Calculated properties

solid Bi(iPr)3, molecular crystal, space group Pc, 2 formula units per primitive cell by r2SCAN-D4//rev-vdW-DF2 (remark: the same calculation in rev-vdW-DF2 missed its lab check on differences between like compounds) → sublimation enthalpy at 298 K 72.1 kJ/mol